Simulation summary

gaseous SbO⁻ (triplet, anion of: antimony monoxide) was studied in ωB97X-D3(BJ), where its Sb partial atomic charge (Hirshfeld) equals -0.43 e, its O partial atomic charge (Hirshfeld) equals -0.57 e, its Hirshfeld spin density on Sb equals 1.55 and its Hirshfeld spin density on O equals 0.45.
gaseous SbI⁺ (doublet, cation of: antimony monoiodide) was studied in ωB97X-D3(BJ), where its Sb partial atomic charge (Hirshfeld) equals 0.73 e, its I partial atomic charge (Hirshfeld) equals 0.27 e, its Hirshfeld spin density on Sb equals 0.86 and its Hirshfeld spin density on I equals 0.14.
gaseous SbO(OH)2⁻ (singlet, anion of: dihydroxooxoantimony) was studied in ωB97X-D3(BJ), where its Sb partial atomic charge (Hirshfeld) equals 0.28 e, its Hirshfeld charge q of the O atom bonded only to the central Sb equals -0.64 e and its Hirshfeld charge per hydroxo ligand equals -0.32 e.
gaseous SbS2 (name: antimony disulfide) was studied in ωB97X-D3(BJ), where its Sb partial atomic charge (Hirshfeld) equals 0.43 e, its Hirshfeld charge per S atom equals -0.22 e, its Hirshfeld spin density on Sb equals 0.28 and its integrated spin density on each S atom (Hirshfeld partitioning) equals 0.36.